An O atom (bonded to 1 In, 2 Ga and 1 Zn; 2.36 Å from the defect) at interstitial H (charge +1; as a hydroxyl; nearest metals In at 2.3 Å, Ga at 2.4 Å, In at 2.5 Å, Ga at 2.6 Å and Ga at 2.9 Å) in non-crystalline InGaZnO₄ was studied in r²SCAN (remark: not checked against measurements; a learned potential made the glass; without the cell's charged background, about 0.2 eV higher per unit of positive charge; with the core hole its sign may differ), where its initial-state O 1s binding-energy shift (relative to its element's mean in the defect-free film) equals 0.08 eV and its initial-state O 1s binding-energy shift (relative to the same atom without the defect) equals 0.12 eV.